First-principles data

Cs3PSeS2 (#8); SCAN+rVV10 (remark: doubtful: it includes the strain energy of another functional's geometry); ΔH_mix relative to Cs3PS3 (R3m) and Cs3PSe3 (R3m) 4.362 meV/atom